Computed values

According to rev-vdW-DF2, 2L WS2 (R-type, AbA BcB → AbA CaC sliding) (vertical pressure Pz = 4 GPa, site labels in bottom-up order, uppercase anions) (remark: not checked against measurements; sensitive to the choice of valence shells) has an energy of a shear domain wall (Frenkel-Kontorova model) of 1.552 eV/nm, an energy of a tensile domain wall (Frenkel-Kontorova model) of 2.466 eV/nm and a width of a tensile domain wall (Frenkel-Kontorova model) of 4.23 nm.
According to r2SCAN+rVV10, a parallel bilayer of MoS2 sliding from AbA BcB to AbA CaC stacking (at -1% biaxial strain, sites lettered from the bottom, anions in capitals) (remark: not checked against measurements) has an energy of a shear domain wall (Frenkel-Kontorova model) of 0.934 eV/nm, an energy of a tensile domain wall (Frenkel-Kontorova model) of 1.521 eV/nm and a width of a tensile domain wall (Frenkel-Kontorova model) of 6.99 nm.
At the optB86b-vdW level, a 180°-twisted (antiparallel) ZrSe2 bilayer whose stacking slides from AbC AcB to AbC BaC (with +2% biaxial strain applied, stacking notation starts at the bottom, capitals mark anions) (remark: not checked against measurements; sensitive to the choice of valence shells) shows an energy of a shear domain wall (Frenkel-Kontorova model) of 0.607 eV/nm, an energy of a tensile domain wall (Frenkel-Kontorova model) of 0.932 eV/nm and a width of a tensile domain wall (Frenkel-Kontorova model) of 6.57 nm.
At the DFT (LDA) level, a parallel bilayer of WSe2 sliding from AbA BcB to AbA CaC stacking (at +4% biaxial strain, sites lettered from the bottom, anions in capitals) (remark: not checked against measurements) shows an energy of a shear domain wall (Frenkel-Kontorova model) of 0.988 eV/nm, an energy of a tensile domain wall (Frenkel-Kontorova model) of 1.553 eV/nm and a width of a tensile domain wall (Frenkel-Kontorova model) of 5.11 nm.
At the rev-vdW-DF2 level, a 180°-twisted (antiparallel) HfS2 bilayer whose stacking slides from AbC AcB to AbC BaC (vertical pressure Pz = 1 GPa, site labels in bottom-up order, uppercase anions) (remark: not checked against measurements; sensitive to the choice of valence shells) shows an energy of a shear domain wall (Frenkel-Kontorova model) of 0.798 eV/nm, an energy of a tensile domain wall (Frenkel-Kontorova model) of 1.240 eV/nm and a width of a tensile domain wall (Frenkel-Kontorova model) of 6.12 nm.
At the optB86b-vdW level, a parallel InSe homobilayer undergoing a sliding-induced stacking transition from AbbA BccB to AbbA CaaC (with +4% biaxial strain applied, stacking notation starts at the bottom, capitals mark anions) (remark: not checked against measurements; sensitive to the choice of valence shells) shows an energy of a shear domain wall (Frenkel-Kontorova model) of 0.687 eV/nm, an energy of a tensile domain wall (Frenkel-Kontorova model) of 1.076 eV/nm and a width of a tensile domain wall (Frenkel-Kontorova model) of 4.53 nm.
According to r2SCAN+rVV10, a 180°-twisted (antiparallel) PtS2 bilayer whose stacking slides from AbC AcB to AbC BaC (vertical pressure Pz = 2 GPa, site labels in bottom-up order, uppercase anions) (remark: not checked against measurements) has an energy of a shear domain wall (Frenkel-Kontorova model) of 1.207 eV/nm, an energy of a tensile domain wall (Frenkel-Kontorova model) of 2.008 eV/nm and a width of a tensile domain wall (Frenkel-Kontorova model) of 4.13 nm.
According to optB86b-vdW, a parallel bilayer of MoSe2 sliding from AbA BcB to AbA CaC stacking (at +2% biaxial strain, sites lettered from the bottom, anions in capitals) (remark: not checked against measurements; sensitive to the choice of valence shells) has an energy of a shear domain wall (Frenkel-Kontorova model) of 0.880 eV/nm, an energy of a tensile domain wall (Frenkel-Kontorova model) of 1.414 eV/nm and a width of a tensile domain wall (Frenkel-Kontorova model) of 5.57 nm.
According to r2SCAN+rVV10, R-stacked bilayer H-MoTe2 along the AbA BcB → AbA CaC sliding path (vertical pressure Pz = 8 GPa, site labels in bottom-up order, uppercase anions) (remark: not checked against measurements) has an energy of a shear domain wall (Frenkel-Kontorova model) of 1.761 eV/nm, an energy of a tensile domain wall (Frenkel-Kontorova model) of 2.836 eV/nm and a width of a tensile domain wall (Frenkel-Kontorova model) of 2.74 nm.